First-principles data

Within r2SCAN+rVV10, HgGeI₄ (C2/m, monoclinic) is found to have an electrons per atom (filled shells, Hg 5d) of 10, a band centre from the valence band top (filled shells, Hg 5d) of -6.43 eV, an electrons per atom (filled shells, Ge 4s) of 2.0, a band centre from the valence band top (filled shells, Ge 4s) of -6.47 eV, an electrons per atom (filled shells, Ge 4p) of 1.9 and an electrons per atom (filled shells, I 5p) of 5.3. CaLaY₂ (P4mm, tetragonal) was studied in r²SCAN, where its shear modulus equals 18.9 GPa, its Young's modulus equals 46.5 GPa, its Poisson ratio equals 0.23, its density equals 4.01 g/cm³, its hydrostatic bulk modulus equals 28.7 GPa and its universal anisotropy index equals 1.4.